Q: What does r2SCAN ΔSCF on r2SCAN+rVV10 geometries give for a Hf atom (bonded to 4 N, and to O of the surface) of intact adsorbed Hf(NEtMe)4 on hydroxylated ($\bar{1}$11) surface of monoclinic HfO$_2$ (2.3 terminal OH/nm², 2.3 bridging OH/nm², 2.3 H$_2$O/nm²) (surface concentration Γ = 0.76 nm⁻²) (remark: its lab check passed, but had no case like this; its calibration, in a metal, may not carry over; at best metastable, as a reacted form is lower; a bond of the surface opens; less sure for a transition metal in a compound)?
A: The core-level Hf 4f7/2 binding energy (from the vacuum level of the adsorbate-free surface, calibrated to one measured line) is 20.17 eV.

Task: estimate the HSE06 ΔSCF on r2SCAN+rVV10 geometries result for a Hf atom (bonded to 4 Cl, and to F of the surface) of intact adsorbed HfCl4 on β-Si3N4(0001) with 6.0 F and 6.0 NH per nm² (coverage 0.67 per nm²) (remark: its lab check passed, but had no case like this; its calibration, in a metal, may not carry over; less sure for a transition metal in a compound).
Answer: core-level Hf 4f7/2 binding energy (from the vacuum level of the adsorbate-free surface, calibrated to one measured line) 23.16 eV

Task: estimate the r2SCAN ΔSCF on r2SCAN+rVV10 geometries result for a Hf atom (in C13H17HfO; bonded to O and 10 C, and to O of the surface) of reacted Hf(MeCp)2Me(OMe) (split into C13H17HfO (on O) and CH3 (on Cu)) on clean (111) surface of Cu$_2$O (surface concentration Γ = 0.81 nm⁻²) (remark: its lab check passed, but had no case like this; another termination may be more stable; the surface is metastable, as it has a lower form; includes a rearrangement of the slab; its calibration, in a metal, may not carry over; other products may be lower; less sure, as electrons probably drifted into a level that the hole pulls down; less sure for a transition metal in a compound).
Answer: core-level Hf 4f7/2 binding energy (from the vacuum level of the adsorbate-free surface, calibrated to one measured line) 21.50 eV

Q: What does r2SCAN ΔSCF on r2SCAN+rVV10 geometries give for a Hf atom (in C12H33HfN4; bonded to 4 N, and to 2 O of the surface) of reacted Hf(NEtMe)4 (turned into C12H33HfN4 (with H from the slab, on Ga and O)) on OH-terminated amorphous InGaZnO$_4$ (6.9 OH nm⁻²) (surface concentration Γ = 0.43 nm⁻²) (remark: its lab check passed, but had no case like this; one small patch, and a learned potential made the glass; the surface is metastable, as it has a lower form; its calibration, in a metal, may not carry over; other products may be lower; less sure for a transition metal in a compound)?
A: The core-level Hf 4f7/2 binding energy (from the vacuum level of the adsorbate-free surface, calibrated to one measured line) is 20.30 eV.

Task: estimate the HSE06 ΔSCF on r2SCAN+rVV10 geometries result for a Hf atom (bonded to 4 Cl, and to 2 Ge of the surface) of intact adsorbed HfCl4 on bare Si0.5Ge0.5(100), with buckled dimers (p(2×2)) (coverage 0.82 per nm²) (remark: its lab check passed, but had no case like this; one random arrangement of the alloy; its calibration, in a metal, may not carry over; less sure, as electrons probably drifted into a level that the hole pulls down; less sure for a transition metal in a compound).
Answer: core-level Hf 4f7/2 binding energy (from the vacuum level of the adsorbate-free surface, calibrated to one measured line) 22.11 eV

Q: What does PBEsol ΔSCF on r2SCAN+rVV10 geometries give for a Hf atom (bonded to 4 Cl, and to 2 Pt of the surface) of intact adsorbed HfCl4 on bare Pt(111) (coverage 0.94 per nm²) (remark: its lab check passed, but had no case like this; its calibration, in a metal, may not carry over; less sure for a transition metal in a compound)?
A: The core-level Hf 4f7/2 binding energy (from the Fermi level, calibrated to one measured line) is 15.54 eV.

Task: estimate the RPBE ΔSCF on r2SCAN+rVV10 geometries result for a Hf atom (bonded to 4 Br, and to 3 Co of the surface) of intact adsorbed HfBr4 on bare Co(0001) slab (surface concentration Γ = 1.19 nm⁻²) (remark: its lab check passed, but had no case like this; its calibration, in a metal, may not carry over; about the mean of a spin-split line; less sure for a transition metal in a compound).
Answer: core-level Hf 4f7/2 binding energy (from the Fermi level, calibrated to one measured line) 15.49 eV

Task: estimate the r2SCAN ΔSCF on r2SCAN+rVV10 geometries result for a Hf atom (bonded to 4 Br, and to 3 N of the surface) of intact adsorbed HfBr4 on fully NH-covered TiN(111), with NH on the N sites that continue the bulk lattice (surface concentration Γ = 1.08 nm⁻²) (remark: its lab check passed, but had no case like this; an idealized termination; its calibration, in a metal, may not carry over; less sure for a transition metal in a compound).
Answer: core-level Hf 4f7/2 binding energy (from the Fermi level, calibrated to one measured line) 16.66 eV